Calculated properties

Crystal & Symmetry & Method & Calculated Tran–Blaha modified Becke–Johnson (TB-mBJ) electronic band gap [eV] \\
\hline
O$_{21}$Pb$_5$Se$_2$Ti$_6$ & No. 166 & mBJ & 2.16 \\
CdMgP$_2$Sr & No. 156 & mBJ & 1.87 \\